compound  symmetry  case  method  remark  result  expt.
InAl$_{4}$Sb$_{5}$  I-4m2, #119  -  r²SCAN  -  average volume per atom 30.5 Å3/atom  -
BeCu$_{2}$Br$_{3}$Cl  Cm, #8  -  BEEF-vdW  -  average volume per atom 24.6 Å3/atom  -
LuSb2O4Cl  P4/mmm  -  LC-ωPBE  -  calculated energy gap 6.40 eV  -
CaAu$_{2}$AgZn$_{2}$  P-3m1, #164  -  GGA-PBEsol  -  ρλ along the c-axis 19.15 10⁻¹⁶ Ω m²  -
Ni$_{2}$CuSn  I4/mmm, #139  (001) plane strained biaxially by -1%  r²SCAN  -  lowest ω$_{opt}$(Γ) (< 0 if imaginary) 144.9 cm⁻¹  -
Ga2AlAs3  P3m1  +3.6% biaxial strain in the (0001) plane, other dimensions held  HSE  -  calculated energy gap 0.93 eV  -
Ag2HgSnS3Se  Cm  +2% uniaxial strain along [010]  PET-MAD-S 1.6 (machine-learned potential)  without LO-TO splitting  highest phonon wavenumber at q = 0 (without LO–TO splitting) 316 cm⁻¹  -
SbGaSSe$_{2}$  R3m, #160  -  r²SCAN+D3(BJ)  -  average volume per atom 25.6 Å3/atom  -
CsCaInBr$_{2}$Cl$_{4}$  C2, #5  -  GGA-PBEsol  -  conduction-band effective mass 0.75 m_e  -
RbNaZn$_{2}$As$_{2}$  P-3m1, #164  in the RbNaZn$_{2}$P$_{2}$ lattice  GGA-PBEsol  without LO-TO splitting  highest phonon wavenumber at q = 0 (without LO–TO splitting) 298 cm⁻¹  -
CaAg$_{2}$GeSi  I4mm, #107  -  GGA-PBEsol  -  formation energy -0.35 eV/atom  -
HfRh2Cu  P4/mmm  -  HSE12  -  calculated energy gap 0.00 eV  -
CdZnTe$_{2}$  P-4m2, #115  -  MACE-MPA-0 (machine-learned potential)  -  average volume per atom 33.2 Å3/atom  -
15R-SiC  -  -  r²SCAN  -  static k value 9.9  static permittivity 9.7 (15R, in the basal plane)
PdSnF6  R-3m  -  LDA  -  conduction-band effective mass 0.43 m_e  -
CaCu$_{2}$Sn$_{2}$  C2/m, #12  uniaxial strain ∥ [001]: -1.5%, transverse dimensions constant  HSE  -  density of states N(E) averaged over approximately E$_{F}$ ± 0.2 eV 0.285 states/eV per atom  -